Q: What does LAK give for a two-dimensional crystal of SnGeSe2 (+4.8% in-plane biaxial strain)?
A: The electron effective mass m* is 0.28 m_e.

Q: What does DFT (r2SCAN) give for tetragonal RuCoSnAl in P4mm (biaxial ε∥ = +2%, (001) plane)?
A: The total magnetic moment per atom is 0.15 μ_B/atom.

Task: estimate the DFT (PBEsol) result for trigonal AlIn2Ga3As6 in P31m (+1.5% shear, axes [11-20] and [0001]).
Answer: strain energy 0.474 meV per atom and shear stress 0.415 GPa

Q: What does DFT (PBEsol) give for orthorhombic Ga3AsSb2 in Imm2?
A: The average volume per atom is 26.7 Å3/atom.